DFT results

r²SCAN run on V_O near the Si4O5N2/Si(001) interface, 0.3 Å into the amorphous Si4O5N2 from interface 1, total charge 0, reaction: Si-Si + HCl → Si-Cl + H-Si (remark: one path at one site in one model; not checked against measurements) finished: ΔEIS vs. neutral site + HCl(g) = -0.16 eV, transition-state energy relative to the isolated neutral site and gas-phase HCl = 1.46 eV, energy of the reaction-path end point relative to the neutral site and HCl at infinite separation = -0.10 eV
HSE06 run on V_O defect in the vicinity of the interface between HfO2/SiO2 and Si0.75Ge0.25(001) coherently strained to Si, 0.3 Å into the Si0.75Ge0.25 from interface 1, the upper (001) face of Si0.75Ge0.25 against SiO2, total charge 0, reaction: among the atoms of Si-Si + HCl, a step that breaks Si-Si and O-H and forms Si-H and Si-H (remark: one path at one site in one model; not checked against measurements) finished: ΔEIS vs. neutral site + HCl(g) = -0.83 eV
r²SCAN run on a regular Si-O bond near the interface of amorphous SiO2 on amorphous InGaZnO4 (model 2), 2.1 Å into the amorphous SiO2 from interface 1, total charge 0, reaction: Si-O + HCl → Si-Cl + H-O (remark: one path at one site in one model; may include a change elsewhere in the stack; not checked against measurements) finished: ΔEIS vs. neutral site + HCl(g) = 0.87 eV, transition-state energy relative to the isolated neutral site and gas-phase HCl = 2.41 eV, energy of the reaction-path end point relative to the neutral site and HCl at infinite separation = 2.14 eV
HISS run on regular Si–Si bond near the Si(001)/SiO2 interface, 0.2 Å into the amorphous SiO2 from interface 2, total charge 0, reaction: Si-Si + HCl → Si-Cl + H-Si (remark: one path at one site in one model; an end point may not be fully relaxed; not checked against measurements) finished: ΔEIS vs. neutral site + HCl(g) = 0.32 eV